Ni3In2Te2 (space group C2/m, no. 12) by PBEsol+DMFT → largest lasting magnetic moment of any d shell in the paramagnetic regime 0.052 μ_B, max. d-shell μ_inst 0.962 μ_B, mass enhancement factor 1.218
WMnFeGa (space group P-42m) by AM05 → computed bandgap energy 0.0 eV
NbTiN (space group P4/nmm, no. 129) by PBEsol → lowest zone-center optical phonon frequency (negative if imaginary) 136.5 cm^-1
C22H12Se4 (space group P-1, no. 2) by r²SCAN+rVV10 → m_e* 1.90 m0
Heusler TiCo2Al by WC → computed bandgap energy 0.0 eV
SrPd3Ge (space group Imma) by r²SCAN → bulk modulus B_0 86 GPa
AgGaSe2 (space group Cm, no. 8) by HLE17 → electronic DOS in a window of about ±0.4 eV centered on the Fermi energy 0.187 states/eV per atom
In2S3 (space group R-3c), -0.5% uniaxial strain along [11-20] by HSE06 → average strain perpendicular to the loading direction 0.182 %
Au2In5 (space group C2/m, no. 12) by PBEsol → electronic DOS in a window of about ±0.2 eV centered on the Fermi energy 0.403 states/eV per atom
GaB2As2Sb (space group Imm2, no. 44), +1% (100) biaxial strain, out-of-plane dimension fixed by PBEsol → electronic DOS in a window of about ±0.2 eV centered on the Fermi energy 0.196 states/eV per atom, elastic strain energy 2.816 meV per atom, mean biaxial stress (tension positive) 2.502 GPa
C28H20N2O2S2 (space group P21/c), at 1 GPa by DD-r²SCANH → computed bandgap energy 2.4 eV
Rb2TeCl4I2 (space group I4/m, no. 87) by PBEsol → bulk modulus B_0 9 GPa
UNi4Sn (space group F-43m) by r²SCAN → electronic DOS in a window of about ±0.2 eV centered on the Fermi energy 1.042 states/eV per atom, degree of spin polarisation around E_F 51.67 %, maximum site-projected spin moment 1.447 μ_B
BaSrTiRuO6 (space group F-43m, no. 216), uniaxially strained by +4.5% along [111] by HSE06 → maximum site-projected spin moment 1.485 μ_B
Ir2ZnAl (space group Fm-3m, no. 225) by GAM (remark: doubtful) → electronic DOS in a window of about ±0.4 eV centered on the Fermi energy 0.288 states/eV per atom
Hg3S2Se (space group P-4m2, no. 115) by B3LYP → computed E_g^dir 0.357 eV
C6H8Cl2N2Ni (space group P2/c, no. 13), under an applied pressure of 3 GPa by LDA → computed E_g^dir 0.543 eV
gamma-Ba4Ta2O9 (space group P6_3/m, no. 176), uniaxially strained by +2.4% along [1-100] by HSE06 → computed bandgap energy 5.5 eV
SrPd5Ge2 (space group Immm, no. 71), under an applied pressure of 9 GPa by r²SCAN → longest Pd–neighbour distance in the first coordination sphere 2.905 angstrom, relative volume variation -6.516 %
Ba3Ta2O3S4 (space group P6_3, no. 173) by r²SCAN → lattice parameter a 10.58 angstrom, lattice parameter c 5.779 angstrom, calculated density 5.636 g/cm^3, avg. NN distance r_NN 2.322 angstrom
LaYO3 (space group R-3, no. 148), +1.5% biaxial strain parallel to (11-20) by PBEsol → elastic strain energy 3.620 meV per atom, mean biaxial stress (tension positive) 2.415 GPa
Sr4TiGeO8 (space group Cmmm, no. 65) by PBEsol → computed E_g^dir 3.016 eV
MgCd8 (space group I4/mmm, no. 139) by LDA → volume per atom 20 Å^3/atom
Cu5Fe (space group Cmmm, no. 65) by PET-OMat-S (machine-learned potential) → volume per atom 12 Å^3/atom